DFT results

r²SCAN with HSE06 band edges predicts that a-Al2O3 covered by Ti3Ru (remark: a learned potential made the glass; doubtful) has a hole barrier of 4.697 eV.
a dielectric-dependent hybrid+SOC predicts that β-Ga2O3/β-In0.25Ga1.75O3 on β-Ga2O3(001) (remark: this method failed a lab check: barrier for holes) has a hole barrier from the first layer into the second of -0.010 eV.
r²SCAN gives a-HfSiO4 covered by Ir3Sb (remark: a learned potential made the glass) a work function of the parted electrode of 4.559 eV and a unrelaxed work of separation of 0.290 J/m².
r²SCAN+rVV10 predicts that rutile IrO2(101) grown on tetragonal PdSe(110) has a shortest distance across of 2.45 Å and an interface dipole of -0.02 eV.
r²SCAN+rVV10 gives the α-cristobalite-type SiO2(001)/TiN(001) interface a spacing of 1.89 Å.
r²SCAN+rVV10 predicts that hcp Lu(10-10) grown on orthorhombic Sn2S3(001) (remark: this method failed a lab check: work of separation) has a work of separation of 3.87 J/m².
r²SCAN with HSE06 band edges predicts that a-HfO2 covered by Mo3Re (remark: a learned potential made the glass; doubtful) has a hole barrier of 4.069 eV.
HSE06 gives P-4m2 Ga2AsP(001) [zincblende (100)] on I-42d ZnGeP2(100), fit 4 (remark: not checked against measurements) a valence offset (film less substrate) of 0.21 eV and a conduction offset (film less substrate) of 0.11 eV.